DFT results

Mo at the Σ3 (112)[1$\bar{1}$0] symmetric tilt grain boundary (coherent twin) in bcc W (areal solute density 1.36 atoms/nm²) was studied in r2SCAN (remark: this method missed its lab check), where its most negative segregation energy among the sites, from the most stable site in bulk W (negative = attractive) equals -0.05 eV.